DFT results

Ag1 Al1 Cu1 (Imm2), at 6 GPa / PBEsol+D3(BJ)+SOC / computed energy gap 0.00 eV
Cl1 Na1 (P63/mmc) / PBE / minimum optical phonon frequency ω_min at the Γ point (imaginary modes negative) 83.08 cm⁻¹
cuprite Cu2O, -1.5% uniaxial deformation along [001] / PBE / minimum optical phonon frequency ω_min at the Γ point (imaginary modes negative) 64.85 cm⁻¹
K2 Nb1 S6 V1 (P4/m), at 6 GPa / PBEsol / DOS near EF (about ±0.2 eV) 0.393 states/eV per atom